Computed values

crystal & system & theory & remark & energy of the separated products relative to the separated reactants [eV] \\
\hline
silicon dangling bond back-bonded to three silicon atoms near the interface of SiO2 with Si(001) (model #3) & 0.8 Å into the Si from interface 2, total charge 0, reaction: Si• + HF → Si-F + H & HSE06 hybrid DFT & one path at one site in one model; not checked against measurements & 0.45 \\